DFT results

compound	case	method	shortest P-Si distance [Å]	shortest P-Co distance [Å]	expansion normal to the boundary, relative to the clean one [Å]
P substituting for Co at the Σ11 (113)[1-10] symmetric tilt grain boundary in fluorite CoSi2	2.13 solute atoms per nm²	DFT-r2SCAN	2.21	2.29	0.20